PET-OMAD-S (machine-learned potential) predicts that a neutral Cu vacancy (site 1 of 5) in ScZrCu10 in Pmmm (24-atom cell, from the pure elements) has a formation energy of 1.0 eV. GGA-PBEsol predicts that HfTiMnRh in P4mm, #99 has an elastic constant C13 of 131.2 GPa, an elastic constant C33 of 348.6 GPa, an elastic constant C44 of 63.23 GPa, a Poisson's ratio (Hill average) of 0.322, a longitudinal speed of sound in a polycrystal of 5.305 km/s and a transverse speed of sound in a polycrystal of 2.716 km/s.